Computed values

With r2SCAN, we obtain for the (30-1) surface of Ga2OF4 [P21/c] a surface energy per unit area of 0.74 J/m^2.
Calculations on MgAgGa [Pnma] with r2SCAN yield a shear modulus of elasticity of 28 GPa and a Young's modulus (Y) of 75 GPa.
With Boltzmann equation in r2SCAN, we obtain for orthorhombic ZrSn2O6 [Cmmm, No. 65] (temperature: 300) a mean phonon thermal conductivity at room temperature calculated with the r2SCAN functional of 25.1 W m⁻¹ K⁻¹, a κ_lat along the lowest-conductivity axis (T = 300 K, BTE, r²SCAN) of 20.38 W m⁻¹ K⁻¹, a lattice thermal conductivity anisotropy ratio κ_max/κ_min at room temperature (BTE, r2SCAN) of 1.64, a mean phonon Γ/ω at room temperature (r2SCAN BTE) of 1.12 % and a coherence fraction κC/(κP + κC) at room temperature from r2SCAN BTE calculations of 2.76 %.
Calculations on trigonal CaY3Te3I2 [P3m1, No. 156] with r2SCAN+rVV10 yield an average volume per atom of 32.4 Å³/atom.